Computed values

Mg₂Pd₃In (R3̄m) / DFT (r2SCAN) / formation energy from the elements: -0.50 eV/atom
GdPt₃Si (P4mm) / r2SCAN+rVV10 / formation energy from the elements: -1.13 eV/atom
HoTaC₂ (R3̄m) / DFT (PBEsol) / formation energy from the elements: -0.60 eV/atom
Cs₂KMoBr₆ (Fm3̄m) / r2SCAN+U+rVV10 / formation energy from the elements: -1.61 eV/atom
Ho₆ErS₈ (Fm3̄m) / DFT (r2SCAN) / formation energy from the elements: -2.35 eV/atom
ordered SnTe₀.₂₅S₀.₇₅ (Pm) / optB88-vdW / formation energy from the elements: -0.46 eV/atom
RuIr₂ (Immm) / DFT (r2SCAN) / formation energy from the elements: -0.04 eV/atom
PuPb3 (Pm-3m) / DFT (r2SCAN) / formation energy from the elements: -0.35 eV/atom